A neutral Y vacancy in Y2Ni4Ga3Si in P-4m2 (30-atom cell, from the pure elements) was studied in r2SCAN+rVV10, where its ΔE_f equals 4.70 eV. A neutral Au-on-Ga antisite defect (5-fold site) in Ga₃AuBa₂Ge₄ in P4̄m2 (supercell size: 40 atoms, reference: pure elements) was studied in PET-OMat-S (machine-learned potential), where its ΔE_f equals -0.60 eV. Within r2SCAN, a neutral Al vacancy in AlCuCaBa in R3m (supercell size: 28 atoms, reference: pure elements) is found to have a ΔE_f of 1.05 eV. Within r2SCAN+SOC, the neutral C interstitial in PdTe₂ in Pnma (in the tellurium-rich limit, using a cell of 24 atoms) (remark: doubtful: it includes the strain energy of another functional's geometry) is found to have a ΔE_f of 3.77 eV. Within SevenNet-l3i5+D3(BJ) (machine-learned potential), a neutral Gd-on-Ru antisite defect in RuGdSr₂O₆ in P2₁/c (supercell size: 40 atoms, reference: pure elements) (remark: not the ground state) is found to have a ΔE_f of -3.61 eV. A neutral Mo-on-Al antisite defect (next to 10 Mo and 2 Nb) in Al₄Mo₉Nb₃ in P4̄m2 (supercell size: 32 atoms, reference: pure elements) was studied in AM05 (remark: doubtful: it includes the strain energy of another functional's geometry), where its ΔE_f equals 1.21 eV. Within r2SCAN, a neutral Pt vacancy (site 1 of 4) in ScFe2Pt9 in P4/mmm (24-atom cell, from the pure elements) (remark: not the ground state) is found to have a ΔE_f of 1.99 eV. A neutral Ca vacancy (site 3 of 3) in InCa₅ in P4/mmm (in the calcium-rich limit, using a cell of 24 atoms) was studied in HSE06 (remark: doubtful: it includes the strain energy of another functional's geometry), where its ΔE_f equals 1.15 eV. Within mBEEF, a neutral Te vacancy in Ag2HgSnTe4 in I-42m (32-atom cell, from the pure elements) (remark: doubtful: it includes the strain energy of another functional's geometry) is found to have a ΔE_f of 0.88 eV. A neutral Ti vacancy in TiK₂S₃ in C2/c (supercell size: 24 atoms, reference: pure elements) was studied in PET-OMat-S+D3(BJ) (machine-learned potential), where its ΔE_f equals 5.61 eV. The neutral O interstitial in Al₂CuY in C2/m (supercell size: 36 atoms, reference: pure elements) was studied in LDA (remark: doubtful: it includes the strain energy of another functional's geometry), where its ΔE_f equals -4.28 eV. A neutral As self-interstitial in NpAsS in P4/nmm (supercell size: 24 atoms, reference: pure elements) was studied in LDA (remark: doubtful: it includes the strain energy of another functional's geometry), where its ΔE_f equals 3.70 eV.